GGA-PBEsol predicts that Rb₂AgRhH₆ (space group P-3m1, trigonal) has a formation enthalpy of -0.28 eV per atom.

HSE06+D3(BJ) gives PoCl (space group C2/m, monoclinic) (+0.75% biaxial strain parallel to (001)) a lowest zone-center optical phonon frequency (negative if imaginary) of 33.65 cm^-1.

GFN1-xTB (tight binding) gives Ge₃Si₅ (space group P-4m2, tetragonal) (+3.6% biaxial strain parallel to (110)) an E(ε) − E(0) of 20.36 meV per atom and a ⟨σ_∥⟩ (tension positive) of 3.760 GPa.

AFQMC predicts that cristobalite-type PNO (space group I2₁2₁2₁, orthorhombic) has an E_coh of 4.936 eV per atom.